First-principles data

ZrN/BP(001) stack by r²SCAN → interface energy 0.80 J/m²
Cd on ZnO(000-1) by r²SCAN → interface energy 0.66 J/m²
Ni₂In₃/Si(110) stack by r²SCAN → interface energy 0.82 J/m²
ZrRh₃/AlAs(001) stack by r²SCAN → interface energy 0.34 J/m²
Sb/GaP(110) stack by r²SCAN → interface energy 0.63 J/m²
ZrIr₃/4H-SiC(0001̄) stack by r²SCAN → interface energy 1.23 J/m²
Ni/α-Ga₂O₃(112̄0) stack by r²SCAN → interface energy 2.39 J/m²
ScP/AlGaN₂(0001) stack by r²SCAN → interface energy 0.53 J/m²
PtAl₂/ZnO(0001) stack by r²SCAN → interface energy -2.31 J/m²
Ni₄B₃/In₂AsP(110) stack by r²SCAN → interface energy 1.34 J/m²
V₃Si/AlSb(001) stack by r²SCAN → interface energy 1.53 J/m²
PtTe₂/AlGaAs₂(110) stack by r²SCAN → interface energy 0.40 J/m²
Sb/diamond(111) stack by r²SCAN → interface energy 3.32 J/m²
ScPd/Si(001) stack by r²SCAN → interface energy 0.24 J/m²
HfNi₂Ga/SiGe(110) stack by r²SCAN → interface energy 0.49 J/m²
IrGe on GaN(10-10) by r²SCAN → interface energy 1.47 J/m²